Q: What does RPBE give for Si at the Σ19 (331)[1-10] symmetric tilt grain boundary in fcc Al (1.15 solute atoms per nm²) (remark: the same calculation in r2SCAN missed its lab check)?
A: The minimum segregation energy over all sites, relative to the most stable bulk Al site (negative if bound) is -0.25 eV.